Simulation summary

Ni2InGe [P21/m]
functional: DFT-r2SCAN
magnetic moment: 0.00 Bohr magnetons per atom

Lu3Ni8Al [P6_3/mmc]
functional: DFT-r2SCAN
magnetic moment: 0.00 Bohr magnetons per atom

Zr2Ir6B [Fm-3m]
functional: DFT-r2SCAN
magnetic moment: 0.00 Bohr magnetons per atom

SrRhO3 [Pnma]
functional: DFT-r2SCAN
magnetic moment: 0.20 Bohr magnetons per atom

SrTiSi2O7 [Cmcm]
functional: DFT-HSE06
magnetic moment: 0.00 Bohr magnetons per atom

Fe5CoGa6 [Cmmm]
functional: DFT-r2SCAN
magnetic moment: 0.10 Bohr magnetons per atom

Bi2TeS5 [Pmmn]
functional: r²SCAN+rVV10
magnetic moment: 0.00 Bohr magnetons per atom

NiGa5 [I4/mcm]
functional: DFT-r2SCAN
magnetic moment: 0.00 Bohr magnetons per atom

ScGaN2 [Pna2_1]
functional: DFT-HSE06
magnetic moment: 0.00 Bohr magnetons per atom

FeCo5Ga2 [P4/mmm]
functional: DFT-r2SCAN
magnetic moment: 1.35 Bohr magnetons per atom

CePt2In2 [P2_1/m]
functional: r²SCAN+rVV10
remark: the magnetic order is undecided
magnetic moment: 0.00 Bohr magnetons per atom

Hf2Co2Zn [Immm]
functional: DFT-r2SCAN
remark: the magnetic order is undecided
magnetic moment: 0.00 Bohr magnetons per atom

CdI2-type SiS2
functional: rev-vdW-DF2
magnetic moment: 0.00 Bohr magnetons per atom

Ga3Se2S2 [C2/m]
functional: r²SCAN+rVV10
magnetic moment: 0.00 Bohr magnetons per atom

Sr3CrN4 [Pbca]
functional: DFT-r2SCAN
magnetic moment: 0.00 Bohr magnetons per atom

Sc3IrO [Cmcm]
functional: r²SCAN+rVV10
magnetic moment: 0.00 Bohr magnetons per atom